r²SCAN run on gamma′-V2O5 [Pnma] finished: crystallographic density Dx = 3.13 g/cm³, ΔE vs. competing phases = 18 meV/atom, cohesive energy of the solid = 5.80 eV/atom; vs observed: V2O5 (Pmmn): density 3.35 g/cm³ (298 K), cohesive energy 5.68 eV per atom (atomization enthalpy at 298 K, from measured heats, thermochemical cycle)
r²SCAN run on OsAc6O12 [R-3] finished: crystallographic density Dx = 8.66 g/cm³, ΔE vs. competing phases = 9 meV/atom, cohesive energy of the solid = 6.45 eV/atom
r2SCAN+rVV10 run on B2 BaSe finished: crystallographic density Dx = 5.82 g/cm³, ΔE vs. competing phases = 154 meV/atom, cohesive energy of the solid = 4.70 eV/atom; vs observed: BaSe (B1, Fm-3m): density 5.02 g/cm³; BaSe (Fm-3m): cohesive energy 800 kJ/mol (heats of formation)
r2SCAN+U run on NiSr3O4 [Immm] finished: crystallographic density Dx = 5.37 g/cm³, ΔE vs. competing phases = 71 meV/atom
r²SCAN run on YRuVO6 [P21/c] finished: crystallographic density Dx = 5.57 g/cm³, ΔE vs. competing phases = 145 meV/atom, cohesive energy of the solid = 6.02 eV/atom
r²SCAN run on InTiCo2 [P4/mmm] finished: crystallographic density Dx = 8.18 g/cm³, ΔE vs. competing phases = 39 meV/atom, cohesive energy of the solid = 4.36 eV/atom, density of states at the Fermi energy = 0.49 per eV per atom
r²SCAN run on SrTiO [Pmma] finished: crystallographic density Dx = 4.83 g/cm³, ΔE vs. competing phases = 78 meV/atom, cohesive energy of the solid = 5.03 eV/atom, density of states at the Fermi energy = 0.35 per eV per atom
r2SCAN+rVV10 run on MoSnMg2Se6 [R-3m] finished: crystallographic density Dx = 4.86 g/cm³, ΔE vs. competing phases = 306 meV/atom, cohesive energy of the solid = 3.57 eV/atom, density of states at the Fermi energy = 0.37 per eV per atom
r2SCAN+rVV10 run on CrAlScFeTe6 [P2_1/m] finished: crystallographic density Dx = 5.20 g/cm³, ΔE vs. competing phases = 41 meV/atom, cohesive energy of the solid = 3.76 eV/atom
r2SCAN+rVV10 run on SnCd2SiAs4 [I-4] finished: crystallographic density Dx = 5.41 g/cm³, ΔE vs. competing phases = 2 meV/atom, cohesive energy of the solid = 3.08 eV/atom
r²SCAN run on CsMnIrH6 [P3m1] finished: crystallographic density Dx = 3.50 g/cm³, ΔE vs. competing phases = 15 meV/atom, cohesive energy of the solid = 3.05 eV/atom
r²SCAN run on OsFe3Y2 [R-3m] finished: crystallographic density Dx = 8.69 g/cm³, cohesive energy of the solid = 5.17 eV/atom, density of states at the Fermi energy = 0.592 per eV per atom